compound; space group; system; functional; remark; result
BaCaBi2O4I2; Amm2; +3% biaxial strain in the (001) plane, other dimensions held; SevenNet-0 (machine-learned potential); -; "energy relative to the unstrained cell 14.31 meV/atom; mean in-plane stress, positive in tension 2.958 GPa"
Zn3S2Se; R3m; +1.5% biaxial strain in the (0001) plane; SevenNet-l3i5+D3(BJ) (machine-learned potential); -; "energy relative to the unstrained cell 3.802 meV/atom; mean in-plane stress, positive in tension 1.932 GPa"
Li2TeIBr5; Cm, No. 8; +1% [100] uniaxial strain; r2SCAN+D3(BJ); -; "energy relative to the unstrained cell 0.314 meV/atom; uniaxial stress, positive in tension 0.343 GPa"
AlNi2Pd; P4/mmm, No. 123; -1.5% [001] uniaxial strain; PET-OMat-S (machine-learned potential); -; "energy relative to the unstrained cell 1.087 meV/atom; uniaxial stress, positive in tension -1.837 GPa"
GaIn5P4Sb2; C222, No. 21; +0.5% [010] uniaxial strain; DFT (PBEsol); -; "energy relative to the unstrained cell 0.106 meV/atom; uniaxial stress, positive in tension 0.255 GPa"
Sn3HgPb2Se6; C2/m, No. 12; -2% [010] uniaxial strain; r2SCAN meta-GGA; -; "energy relative to the unstrained cell 1.866 meV/atom; uniaxial stress, positive in tension -0.958 GPa"
GeSi6C; R3m, No. 160; +0.8% [1-100] uniaxial strain; HSEsol; -; "energy relative to the unstrained cell 0.592 meV/atom; uniaxial stress, positive in tension 1.351 GPa"
CuCaTeF; P4/nmm, No. 129; biaxially strained by +0.75% in the (001) plane; r2SCAN meta-GGA; -; "energy relative to the unstrained cell 0.649 meV/atom; mean in-plane stress, positive in tension 0.725 GPa"
Ni4RhTa; F-43m, No. 216; +1.5% (001) biaxial strain, out-of-plane dimension fixed; r2SCAN meta-GGA; doubtful: two programs disagree under PBEsol; energy relative to the unstrained cell 9.683 meV/atom
ZnNiNa2O4; P2/m, No. 10; +1.2% [100] uniaxial strain; HISS; -; "energy relative to the unstrained cell 0.995 meV/atom; uniaxial stress, positive in tension 2.738 GPa"
Al3B3As4Sb2; P3m1, No. 156; biaxially strained by +0.75% in the (0001) plane; SG4; -; "energy relative to the unstrained cell 1.088 meV/atom; mean in-plane stress, positive in tension 1.202 GPa"
CsCl-type GaCo; -; +6.75% shear, axes [001] and [110]; SevenNet-l3i5 (machine-learned potential); -; "energy relative to the unstrained cell 14.53 meV/atom; shear stress 5.941 GPa"
wurtzite-kesterite copper zinc silicon sulfide; -; biaxially strained by -0.75% in the (001) plane; PET-MAD-S 1.6+D3(BJ) (machine-learned potential); -; "energy relative to the unstrained cell 0.878 meV/atom; mean in-plane stress, positive in tension -1.089 GPa"
Ti2HfSiC4; P3m1, No. 156; biaxially strained by -0.8% in the (0001) plane; TM; -; "energy relative to the unstrained cell 1.238 meV/atom; mean in-plane stress, positive in tension -1.890 GPa"
TaCs3S2Se2; Fmm2, No. 42; biaxially strained by +1% in the (001) plane; MACE-MPA-0 (machine-learned potential); -; "energy relative to the unstrained cell 0.790 meV/atom; mean in-plane stress, positive in tension 0.311 GPa"
NbTaZr2O8F2; P2, No. 3; +2.25% (001) biaxial strain, out-of-plane dimension fixed; DFT (PBEsol); -; "energy relative to the unstrained cell 15.29 meV/atom; mean in-plane stress, positive in tension 7.758 GPa"
delafossite silver indium oxide; -; +1.6% (11-20) biaxial strain, out-of-plane dimension fixed; r2SCAN-L; -; "energy relative to the unstrained cell 6.891 meV/atom; mean in-plane stress, positive in tension 4.645 GPa"
chalcostibite CuSbS2; Pnma; +3.6% uniaxial strain along [100], other dimensions held; PET-OMat-S (machine-learned potential); -; "energy relative to the unstrained cell 7.584 meV/atom; uniaxial stress, positive in tension 3.128 GPa"
MgCa4Te5; Immm, No. 71; +2% (001) biaxial strain, out-of-plane dimension fixed; PET-OMat-S (machine-learned potential); -; "energy relative to the unstrained cell 6.836 meV/atom; mean in-plane stress, positive in tension 1.659 GPa"
Hf3SSe2Te3; P3m1; -3% biaxial strain in the (0001) plane; r2SCAN+D3(BJ); doubtful; energy relative to the unstrained cell 17.65 meV/atom
hexagonal zinc metatitanate; -; +1.5% [0001] uniaxial strain; PET-OMat-S+D3(BJ) (machine-learned potential); -; "energy relative to the unstrained cell 1.360 meV/atom; uniaxial stress, positive in tension 2.744 GPa"
calcium stannate; Cmcm, No. 63; +1% [100] uniaxial strain; rigid-ion Morse (force field); -; "energy relative to the unstrained cell 1.149 meV/atom; uniaxial stress, positive in tension 3.019 GPa"
Be2STe; I-42d, No. 122; +3.6% (001) biaxial strain, out-of-plane dimension fixed; DFT (PBEsol); -; "energy relative to the unstrained cell 23.25 meV/atom; mean in-plane stress, positive in tension 5.425 GPa"
InSbSe3; Cmc21, No. 36; -1.5% [100] uniaxial strain; DFT-LDA; -; "energy relative to the unstrained cell 1.372 meV/atom; uniaxial stress, positive in tension -1.159 GPa"
Al4S4TeSe; Cm; -4.5% biaxial strain in the (100) plane, other dimensions held; r2SCAN+D3(BJ); -; "energy relative to the unstrained cell 51.38 meV/atom; mean in-plane stress, positive in tension -8.923 GPa"
Cs2ZnF5; P4/mmm; +2% biaxial strain in the (001) plane, other dimensions held; DFT-LDA; -; "energy relative to the unstrained cell 2.564 meV/atom; mean in-plane stress, positive in tension 1.105 GPa"
PbTe; P63/mmc; -2.4% biaxial strain in the (11-20) plane; TM; -; "energy relative to the unstrained cell 6.548 meV/atom; mean in-plane stress, positive in tension -1.070 GPa"
cinnabar mercury telluride; -; biaxially strained by +1% in the (11-20) plane; r2SCAN meta-GGA; -; "energy relative to the unstrained cell 0.691 meV/atom; mean in-plane stress, positive in tension 0.323 GPa"
Bi3Zn4Ba2P; C222, No. 21; biaxially strained by +3% in the (001) plane; PET-MAD-S 1.6 (machine-learned potential); doubtful: it relaxed to a cell whose proportions differ from the given one's by over 8%; "energy relative to the unstrained cell 6.227 meV/atom; mean in-plane stress, positive in tension 0.854 GPa"
ZnCd3STe3; R3m, No. 160; +3% (11-20) biaxial strain, out-of-plane dimension fixed; Stillinger-Weber (force field); -; "energy relative to the unstrained cell 18.75 meV/atom; mean in-plane stress, positive in tension 3.191 GPa"
Al2GaBN4; I-4, No. 82; biaxially strained by -3% in the (001) plane; r2SCAN meta-GGA; -; "energy relative to the unstrained cell 21.28 meV/atom; mean in-plane stress, positive in tension -12.40 GPa"
K4SeSO6; P3m1, No. 156; biaxially strained by -1% in the (0001) plane; r2SCAN meta-GGA; -; "energy relative to the unstrained cell 0.734 meV/atom; mean in-plane stress, positive in tension -0.637 GPa"